Computed values

MgSn2F6 (P21/c), (001) surface, Sn-terminated, with F beneath, from the bulk band edges
functional: HSE06
ionization potential: 7.1 eV